{"formula": "vitreous Nb2O5", "case": "one Ne atom, at the minimum-energy site of one simulation cell, centre 2.89 Å from the closest atom of the guest-free glass, closest contact Ne···O = 2.91 Å", "xc": "r2SCAN+rVV10", "remark": "not checked against measurements; a learned potential made the glass", "ΔE_sol (free gas → dissolved state, negative if exothermic) [eV]": -0.16, "zero-point vibrational energy (ZPVE) correction to the solution energy [eV]": 0.01}
{"formula": "SiH3N(C(CH3)(NCH(CH3)2))(CH(CH3)2)* dissociation on Si-terminated NiSi2(111) (forming SiH2N(C(CH3)(NCH(CH3)2))(CH(CH3)2)* + H*)", "xc": "harmonic transition-state theory on rev-vdW-DF2", "remark": "this method missed its lab check on barriers", "log10(k_f/s⁻¹) at 200 °C": 3.3, "log10(k_f/s⁻¹) at 300 °C": 4.5, "log10(k_f/s⁻¹) at 400 °C": 5.4, "log10 of the site-normalized backward rate constant in s⁻¹ at unit coverages, 300 °C": -3.4, "log10 of the reactive sticking coefficient at 300 °C": -8.5}
{"formula": "amorphous-phase InGaZnO4", "case": "O atom (of a hydroxyl; neighbours Zn at 2.03 Å (which has 4 O), In at 2.19 Å (5 O), Zn at 2.42 Å (5 O); H at 0.977 Å; 0.98 Å from the defect) at interstitial H (charge +1; as a hydroxyl; nearest metals Ga at 2.3 Å, Zn at 2.5 Å, Zn at 2.5 Å, In at 2.6 Å and Zn at 2.7 Å)", "xc": "r²SCAN", "remark": "such values missed their lab check; a learned potential made the glass", "C_Q(¹⁷O) [MHz]": -5.50, "EFG tensor asymmetry": 0.81}
{"formula": "4H-SiC", "case": "P_Si–C_i complex, 4H phase, q = -1, Si lattice site with 4 Si–C distances of 1.89–1.90 Å", "xc": "r²SCAN", "remark": "such values missed their lab check", "initial-state C 1s core-level shift ΔE_B with respect to the perfect crystal for the atom at 0.8 Å from the defect centre [eV]": -1.35, "initial-state C 1s core-level shift ΔE_B with respect to the perfect crystal for the atom at 1.9 Å from the defect centre [eV]": -0.36, "initial-state C 1s core-level shift ΔE_B with respect to the perfect crystal for the atom at 2.1 Å from the defect centre [eV]": -1.12, "initial-state C 1s core-level shift ΔE_B with respect to the perfect crystal for the atom at 2.2 Å from the defect centre [eV]": 0.19, "initial-state C 1s core-level shift ΔE_B with respect to the perfect crystal for the atom at 2.3 Å from the defect centre [eV]": 0.23, "initial-state C 1s core-level binding-energy shift relative to the perfect crystal (single atom 3.2 Å from the defect center, lower value of the 2 inequivalent sites at that distance) [eV]": -0.85}
{"formula": "Al(iPr-amd) adsorbed on Al/Ni-terminated NiAl(110)", "case": "iPr-amd: N,N'-diisopropylacetamidinate", "xc": "rev-vdW-DF2", "shortest adsorbate-to-substrate Al–Ni bond distance [Å]": 2.40, "shortest Al(adsorbate)–Al(surface) bond length [Å]": 2.85, "adsorbate Al–C bond length [Å]": 2.35, "longest carbon-carbon bond length in the adsorbate [Å]": 1.53, "adsorbate Al–N bond length [Å]": 1.93, "longest carbon-nitrogen bond length in the adsorbate [Å]": 1.46}
{"formula": "gas-phase reaction Al(C2H5)2(dmap) → Al(CH3N(CH2)CH2CH(CH3)O)(C2H5) + C2H6", "case": "dmap: 1-dimethylamino-2-propoxide", "xc": "rev-vdW-DF2//PBE0-D3(BJ)", "remark": "not checked against measurements", "Δ_rH(298 K) [kJ/mol]": 84.7}
{"formula": "rock salt Al0.67Sc0.33N with Ca on 4.17% of the cation sites and Si on 4.17% of the cation sites", "case": "stress-free, one quasi-random Al28Sc16Si2Ca2N48 cell", "xc": "r2SCAN+rVV10", "Bader charge of Al (average) [e]": 2.52, "Bader charge of Sc (average) [e]": 1.89, "Bader charge of Ca (average) [e]": 1.36, "Bader charge of Si (average) [e]": 3.06, "Bader charge of N (average) [e]": -2.28}
{"formula": "AlB2", "sg": "P6/mmm", "case": "crystal structure from r2SCAN", "xc": "LAK + Boltzmann transport with a constant relaxation time", "remark": "the same calculation in r2SCAN missed its lab check on Hall coefficients for a constant mean free path", "ordinary R_H (B ∥ a, B → 0, 295 K) [×10⁻¹⁰ m³/C]": -1.34, "low-field ordinary Hall coefficient R_H at 295 K for B ∥ c [×10⁻¹⁰ m³/C]": 0.657, "low-field ordinary Hall constant at 295 K, averaged over field directions (positive if hole-like) [×10⁻¹⁰ m³/C]": -0.673}